[r2SCAN] slab of N-terminated rocksalt TaN(111) (7 atomic layers) sandwiched between two C11b WSi2(110) electrodes, films in order from the bottom, supercell of 3/7/3 surface cells, strained ≤ 3.4% to match, close-packed rows of each film at 19° then 19° to those of the film below (remark: an idealized interface; a layer is distorted or partly rebuilt): Bader-partitioned net charge per unit area of the upper WSi2 = 8.0 e/nm²